Simulation summary

rev-vdW-DF2//r²SCAN+rVV10 run on Cu2O(100) slab with 5.6 bridge-bonded OH per nm² (native Cu oxide model), reaction O-H* + Hf(NMe2)4 → O-Hf(NMe2)3* + HNMe2 (Hf(NMe2)4 = tetrakis(dimethylamido)hafnium) at a full inhibitor layer of aniline (bound by aniline + OH* → C6H6N* + H2O; 4.2 per nm²), less one molecule per cell,, surface cell area 1.43 nm² (remark: not checked against measurements) finished: transition-state energy referenced to the reactants at infinite separation = 0.82 eV, activation energy E_a referenced to the adsorbed state = 1.59 eV, final-state energy with products adsorbed, relative to reactants at infinite separation = 0.54 eV, ΔE_rxn (separated reactants → separated products) = -0.04 eV
optB88-vdW//r²SCAN+rVV10 run on amorphous Si3N4 with 4.3 NH2 and 4.3 NH per nm², reaction [C2H3O2]* + Mo(NMe2)4 → NMe2* + [C2H3O2]Mo(NMe2)3 (Mo(NMe2)4 = tetrakis(dimethylamido)molybdenum) at a full inhibitor layer of acetic acid (bound by AcOH + NH2* → C2H3O2* + NH3; 4.3 per nm²), 1.16 nm² cell (remark: not checked against measurements; its edge-sharing tetrahedra may be unusually reactive; one patch of a glass that a learned potential made; the slab has a lower form) finished: transition-state energy referenced to the reactants at infinite separation = 1.51 eV, activation energy E_a referenced to the adsorbed state = 2.45 eV, final-state energy with products adsorbed, relative to reactants at infinite separation = -0.61 eV, ΔE_rxn (separated reactants → separated products) = 0.36 eV
optB88-vdW//r²SCAN+rVV10 run on amorphous SiO2 surface with an OH density of 4.1 nm⁻², reaction Ru(acac)2(CO)2 → Ru(acac)2(CO)* + CO (Ru(acac)2(CO)2 = bis(acetylacetonato)dicarbonylruthenium) at a full inhibitor layer of (dimethylamino)trimethylsilane (bound by SiMe3(NMe2) + H* → SiC3H9* + C2H7N; 2.8 per nm²), less one molecule per cell,, surface cell area 1.45 nm² (remark: not checked against measurements; an unconfirmed saddle; one patch of a glass that a learned potential made; the slab has a lower form) finished: transition-state energy referenced to the reactants at infinite separation = 0.98 eV, increase in TS energy caused by the inhibitor, relative to the uninhibited surface, each at its best site = 0.51 eV
r²SCAN+rVV10 run on amorphous Al2O3 surface with an OH density of 7.2 nm⁻², reaction O-[C3H9Si]* + HfCl4 → O-HfCl3* + [C3H9Si]Cl at a full inhibitor layer of (dimethylamino)trimethylsilane (bound by SiMe3(NMe2) + H* → SiC3H9* + C2H7N; 2.7 per nm²), surface cell area 1.11 nm² (remark: not checked against measurements; one patch of a glass that a learned potential made; the slab has a lower form) finished: transition-state energy referenced to the reactants at infinite separation = 0.46 eV, activation energy E_a referenced to the adsorbed state = 1.23 eV, final-state energy with products adsorbed, relative to reactants at infinite separation = -0.39 eV, ΔE_rxn (separated reactants → separated products) = -0.84 eV
rev-vdW-DF2//r²SCAN+rVV10 run on bare W(110), reaction [C2H3O2]* + HfCp(OMe)3 → OMe* + [C2H3O2]Hf(C5H5)(OMe)2* (HfCp(OMe)3 = (cyclopentadienyl)trimethoxohafnium) at a full inhibitor layer of acetic acid (bound by AcOH → C2H3O2* + ½ H2; 7.4 per nm²), 1.48 nm² cell (remark: not checked against measurements; from a constrained structure, not a true saddle) finished: transition-state energy referenced to the reactants at infinite separation = 4.98 eV, activation energy E_a referenced to the adsorbed state = 5.45 eV
rev-vdW-DF2//r²SCAN+rVV10 run on clean (111) surface of copper, reaction Ru(tmm)(CO)3 → Ru(tmm)(CO)2* + CO* (Ru(tmm)(CO)3 = tricarbonyl(trimethylenemethane)ruthenium) at a full inhibitor layer of aniline (bound by aniline → C6H6N* + ½ H2; 5.4 per nm²), surface cell area 1.48 nm² (remark: not checked against measurements; a higher saddle may lie on the way; a surface atom is drawn up, over an unknown barrier; an unconfirmed saddle) finished: transition-state energy referenced to the reactants at infinite separation = 1.93 eV, activation energy E_a referenced to the adsorbed state = 2.23 eV, increase in TS energy caused by the inhibitor, relative to the uninhibited surface, each at its best site = 1.99 eV
r²SCAN+rVV10 run on Si0.5Ge0.5(100)(2×1) at 1 ML Cl coverage (one Cl on each dimer atom), reaction Cl* + Ge2H6 → H* + GeH2(GeH3)Cl, surface cell area 1.22 nm² (remark: this method missed its lab check on barriers; a lower path may exist; one random arrangement of the alloy) finished: transition-state energy referenced to the reactants at infinite separation = 1.17 eV
optB88-vdW//r²SCAN+rVV10 run on clean (110) surface of molybdenum, reaction [C4H4N]* + MoO2Cl2 → Cl* + [C4H4N]MoO2Cl* at a full inhibitor layer of pyrrole (bound by pyrrole → C4H4N* + ½ H2; 4.6 per nm²), surface cell area 1.54 nm² (remark: not checked against measurements; from a constrained structure, not a true saddle) finished: transition-state energy referenced to the reactants at infinite separation = 0.08 eV